DFT results

Formula & Space group & System & experiment & Functional & Remark & Result \\
\hline
InAl3B2N6 & P3m1 & - & - & PET-MAD-S 1.6 (machine-learned potential) & - & bulk modulus 209 GPa \\
Na6CdCl8 & Fm-3m & - & - & HSE06@PBE & - & theoretical electronic band gap 5.40 eV \\
BiSb3Te6 & R3m & -1.2% uniaxial strain along [1-100] & - & PBE+D3(BJ) & - & cell volume per atom 31.9 Å³ per atom \\
Hf2MoN3 & P-3m1 & - & - & r2SCAN meta-GGA & - & average DOS within approximately ±0.2 eV of the Fermi level 0.469 states/eV per atom \\
Au3Cd & Pm-3m & at 6 GPa & - & vdW-DF-C09 & - & lowest optical phonon frequency at Γ (imaginary shown as negative) 95.25 cm⁻¹ \\
NaCl-type rubidium hydride & - & -1% biaxial strain in the (001) plane & - & MACE-MPA-0 (machine-learned potential) & - & strain energy 0.667 meV per atom; average in-plane stress (tensile positive) -0.413 GPa \\
HfSnS4 & P3m1 & -2% biaxial strain in the (0001) plane & - & DFT (PBE) & - & theoretical electronic band gap 0.94 eV \\
Ti4VAl2B3 & R-3m & - & - & DFT (PBE) & - & maximum site-projected spin moment 0.000 μB \\
hexagonal sodium antimonide & - & on the lattice of Na3Bi & Na3Sb (hexagonal, Na3As type, P63/mmc): band gap 1.1 eV (n-type) & DFT (PBE) & - & theoretical lowest direct bandgap 0.342 eV \\
Sn4GeSeTe4 & R3m & - & - & optB88-vdW & - & theoretical electronic band gap 0.19 eV \\
BST50 & P4/mmm & +1.5% biaxial strain in the (001) plane & - & DFT-LDA & doubtful & directionally averaged hole effective mass (harmonic mean) 1.090 m0 \\
V2Mo2O11 & R-3m & - & - & PBE+D3(BJ) & - & lowest optical phonon frequency at Γ (imaginary shown as negative) -461.3 cm⁻¹ \\